Calculated properties

| formula | system | theory | remark | result |
|---|---|---|---|---|
| decomposition of adsorbed CH3CH to adsorbed CH3 and adsorbed CH on the Ir(100) surface | - | RPBE//rev-vdW-DF2 | not checked against measurements | reaction energy E_rxn, non-interacting separate adsorbates -0.35 eV |
| interstitial H atom near the interface of a HfO2 layer on Ge(001) | interface 2 (lower (001) face of Ge, against HfO2), 5.3 Å into the Ge, coordinated by 2 Ge in charge state +1 and by 1 Ge in charge state -1 | HISS | one site in one model; its depth differs with its charge; the same calculation in HSE06 missed its lab check | effective correlation energy U for defect charge q = 0 -0.34 eV |